Computed values

Formula & Space group & Theory & Remark & Result \\
\hline
hexagonal O8 Ti3 Zn2 & P6₃mc & HSE06 & - & calculated energy gap 4.04 eV \\
CaAgIn4 & Cmcm & r²SCAN & metallic, and in good metals electrons carry most of the heat & K/G 2.51; longitudinal wave velocity 3.40 km/s; speed of sound (transverse waves) 1.74 km/s; average elastic wave velocity vm 1.94 km/s; Debye temperature 199 K; glass limit of κ_lat 0.45 W/(m·K) \\
monoclinic Br4 Cs1 Ti1 & C2/c & r2SCAN+U+rVV10 & - & Ti quadrupolar coupling constant CQ (absolute value) 18.8 MHz; max. NQR freq. (Ti) 4.01 MHz \\
trigonal Br6 Ce1 Mn1 & P-31m & r2SCAN+U+rVV10 & - & site-projected magnetic moment of Ce 0.09 Bohr magnetons; site-projected magnetic moment of Mn 4.53 Bohr magnetons \\
orthorhombic Au1 Ce1 Zn1 & Pnma & r²SCAN & - & shortest Au–Zn bond length 2.68 Å; shortest Ce–Au bond length 3.12 Å \\
rhombohedral Au1 Ni3 Sb8 & R-3 & r²SCAN & - & G 50.9 GPa; elastic modulus 129 GPa; Poisson ratio 0.27; density 8.62 g/cc; bulk modulus under hydrostatic loading 93.0 GPa; Ranganathan–Ostoja-Starzewski anisotropy index 0.43 \\
tetragonal Al2 Fe5 W1 & I4/mmm & r²SCAN & - & K0 135 GPa \\
K3NpS4 & P2/c & r2SCAN+rVV10 & - & volume 28.0 Å³/atom \\
tetragonal Al2 In1 Ti3 & P4/mmm & r²SCAN & - & enthalpy of formation -0.38 eV/atom \\
monoclinic In1 Ni1 S3 Ti1 & P2₁/m & r²SCAN & - & number of 3d electrons per nickel atom in filled states 8.7; occupied Ni 3d band center relative to the Fermi level -2.05 eV; number of 5s electrons per indium atom in filled states 1.7; occupied In 5s band center relative to the Fermi level -3.39 eV; number of 5p electrons per indium atom in filled states 1.0; number of 3d electrons per titanium atom in filled states 2.7 \\
PuMoN3 & P21/m & r²SCAN & - & calculated energy gap 0.00 eV \\
triclinic C₁₄H₂₀CoCuN₄O₁₂ & P-1 & HSE06 & - & calculated energy gap 2.45 eV \\
hexagonal Ga2 Ni1 Pt1 Ti2 & P-6m2 & r²SCAN & - & DOS at the Fermi level (SOC included) 0.48 per eV per atom \\
Mg3Ag & P63/mmc & r²SCAN & - & density of states at the Fermi level 0.29 per eV per atom \\
orthorhombic Ag1 As4 Ni1 Sr2 & Amm2 & r²SCAN & - & number of 3d electrons per nickel atom in filled states 8.9; occupied Ni 3d band center relative to the Fermi level -1.98 eV; number of 4d electrons per silver atom in filled states 9.7; occupied Ag 4d band center relative to the Fermi level -5.49 eV; number of 4s electrons per arsenic atom in filled states 1.8; occupied As 4s band center relative to the Fermi level -11.11 eV \\
hexagonal Ir19 P12 Y5 & P-62m & r²SCAN & - & Drude plasma energy ħΩ_p 1.01 eV; √⟨v_F²⟩ 1.36 ×10⁵ m/s; ρ0 × λ 73.2 ×10⁻¹⁶ Ω m²; smallest intraband plasma frequency 0.65 eV; largest intraband plasma frequency 1.48 eV; resistivity scaling figure of merit ρλ for the best axis 35.9 ×10⁻¹⁶ Ω m² \\
trigonal Br6 Cd1 La1 Tl1 & P-31c & r2SCAN+rVV10 & - & number of 6s electrons per thallium atom in filled states 2.0; thallium 6s band centre (filled states only, valence band top at zero) -3.21 eV; number of 6p electrons per thallium atom in filled states 0.8; number of 5d electrons per lanthanum atom in filled states 1.6; number of 4f electrons per lanthanum atom in filled states 0.2; lanthanum 4f band centre (filled states only, valence band top at zero) -1.24 eV \\
SrRhBi & Pnma & r2SCAN+rVV10 & - & λ at the reflectance dip 520 nm; reflectivity at the bottom of the spectral dip 30 % \\
orthorhombic Au3 Ca2 Sr1 & Cmmm & r²SCAN & - & DOS at the Fermi level (SOC included) 0.62 per eV per atom \\
monoclinic Ag1 Cu1 Ga2 Po2 Se2 & C2 & r2SCAN+rVV10 & - & calculated energy gap 0.00 eV \\
BaLaSe2 & P63/mmc & r2SCAN+rVV10 & - & Drude plasma energy ħΩ_p 3.27 eV; √⟨v_F²⟩ 5.10 ×10⁵ m/s; ρ0 × λ 24.3 ×10⁻¹⁶ Ω m²; smallest intraband plasma frequency 3.18 eV; largest intraband plasma frequency 3.43 eV; resistivity scaling figure of merit ρλ for the best axis 21.4 ×10⁻¹⁶ Ω m² \\
rhombohedral Li1 Np1 S1 Se1 & R3m & r²SCAN & - & lithium electric field gradient (Vzz) 0.025 ×10²¹ V/m²; η of the EFG at Li 0.18; Li quadrupolar coupling constant CQ (absolute value) 0.024 MHz; max. NQR freq. (Li) 0.012 MHz; selenium electric field gradient (Vzz) -0.66 ×10²¹ V/m²; η of the EFG at Se 0.02 \\
C6H10CdCl4N2 & P21/c & r2SCAN+rVV10 & - & ΔE_hull 124 meV atom⁻¹; atomization energy per atom 4.19 eV/atom; density 2.19 g/cc \\
orthorhombic O9 Ti3 Y2 & Pnma & r²SCAN & - & calculated direct gap Eg^dir 2.79 eV \\
tetragonal As2 Cu1 La1 Pd1 & I-4m2 & r²SCAN & - & shortest Cu–As bond length 2.51 Å; shortest Pd–As bond length 2.51 Å; shortest La–As bond length 3.25 Å \\
hexagonal In2 La1 & P6/mmm & r²SCAN & - & ε″ (interband, 3 eV) 13; ε″ (interband, 5 eV) 8.9 \\
NiNpCl6 & P-31m & r2SCAN+U+rVV10 & - & effective mass of electrons 35.00 m_e \\
AgCu2PdCl8 & P2/m & r2SCAN+rVV10 & - & shortest Cu–Cl bond length 2.28 Å; shortest Pd–Cl bond length 2.31 Å; shortest Ag–Cl bond length 2.44 Å \\
monoclinic Cu1 Mg1 Y1 & C2/m & r²SCAN & - & NN Cu–Cu separation 2.51 Å; shortest Mg–Cu bond length 2.73 Å; shortest Y–Cu bond length 2.93 Å \\
monoclinic N1 S2 Ti6 & C2/m & r²SCAN & - & enthalpy of formation -1.25 eV/atom \\
C9H19ClN2O2S2Si & Pc & HSE06 & - & calculated direct gap Eg^dir 4.83 eV; calculated Eg (with SOC) 4.82 eV \\
monoclinic Al1 Ca16 Mg12 & Cm & r²SCAN & - & average atomic basin volume of calcium from Bader analysis 20.3 Å^3; average atomic basin volume of magnesium from Bader analysis 46.1 Å^3; average atomic basin volume of aluminum from Bader analysis 58.5 Å^3 \\